ordered Mg0.25Cd0.25Zn0.5S [P3m1], neutral Zn-site vacancy (V_Zn) (site 1 of 2), supercell size: 32 atoms
functional: DFT (PBE)
average outward displacement of the defect's nearest neighbors: 0.093 Å
displacement d_max of the most displaced host atom: 0.147 Å